Calculated properties

We ran r2SCAN+rVV10 on a gain peak (mostly the Si-O stretch of O bonded to Al and Si) in the infrared difference spectrum (after less before, reacting groups only, field normal to the surface, 20 cm-1 line width) of the step O-SiMe3* + Al2Me6 → O-Al2Me5* + SiMe4 (earlier: SiMe3(NMe2) binds at O-H and loses NMe2 as HNMe2) on hydroxylated (101) face of α-cristobalite SiO2 with 4.9 OH nm⁻² present as single silanols (slab model with a cell area of 1.6 nm²) (remark: such values missed their lab check in r2SCAN+rVV10; the product may have lower forms) and found that its harmonic wavenumber is 1103 cm-1.
We ran r2SCAN+rVV10 on the band of the Ru-C stretch of CH bonded to two C and Ru (2 modes per cell) at the reacting site after the step O-H* + Ru(EtCp)(dmpd) → O-Ru(EtCp)* + Hdmpd (dmpd = 2,4-dimethylpentadienyl) on hydroxylated m-HfO2(-111) (2.3 terminal OH and 2.3 μ-OH per nm²) (slab model with a cell area of 1.3 nm²) (remark: such values missed their lab check in r2SCAN+rVV10; the product may have lower forms) and found that its harmonic wavenumber (intensity-weighted mean) is 431 cm-1 and its harmonic wavenumber with D in place of H is 401 cm-1.
We ran HSE06 on a substitutional C impurity at the S site adjacent to a W vacancy defect (CS–VW) in 2H-tungsten disulfide (2H polytype, at the measured lattice, charge 0, C1 symmetry, local vibrational mode: the highest of 6) and found that its harmonic wavenumber is 875 cm-1.
When the band of the Ge-H stretch of GeH bonded to three Ge (one mode per cell) beside the reacting site before the step AsH3(g) → AsH2* + H* (at two bonded surface atoms (bare Ge and bare Ge)) on otherwise H-terminated Ge(110) (slab model with a cell area of 1.4 nm²) is calculated with rev-vdW-DF2, the harmonic wavenumber is 1924 cm-1.